Simulation summary

At the the Boltzmann equation for a metal (r2SCAN, scaled by Ziman's formula, with PBEsol's spin-orbit correction) level, SnTi2C MAX phase (spin-orbit: if heavy) shows a phonon-limited resistivity at 77 K by Ziman's formula in r2SCAN, with any correction for spin-orbit coupling of 1.43 μΩ cm.

According to DFT (r2SCAN), Ti4CO5 (space group No. 12) has a lowest plasma frequency of any direction of 1.43 eV, a highest plasma frequency of any direction of 3.14 eV, a plasma frequency along a of 1.64 eV, a plasma frequency along b of 3.14 eV, a plasma frequency along c of 2.47 eV and a root-mean-square Fermi velocity of 2.49 10⁵ m/s.

According to DFT (PBEsol), La4GeTe3 (space group No. 65) has a net magnetic moment of 0.0 μB/atom.

According to DFT (r2SCAN), the (10-10) surface of BaGaIO6 (space group P312) (remark: may be polar) has a surface energy of 1.0 J/m2.

At the r2SCAN+rVV10 level, Na2SiS3 (space group No. 9) shows a theoretical least direct gap of 4.01 eV.

According to Boltzmann equation in r2SCAN+U, TiCrLaCaO6 (space group No. 7) has a share of the lattice thermal conductivity that is tunnelling between modes at 600 K by the Boltzmann equation in r2SCAN+U of 31.58 % and a mean width of the phonons, as a share of their frequency, at 600 K by the Boltzmann equation in r2SCAN+U of 5.03 %.

At the vdW-DF-cx level, SnP2S6 (space group No. 146) shows a formation energy of -0.3 eV/atom.

According to hybrid DFT (HSE06), SnMgCu2Te4 (space group No. 121) has a theoretical least direct gap of 0.93 eV and a theoretical band gap with spin-orbit coupling of 0.71 eV.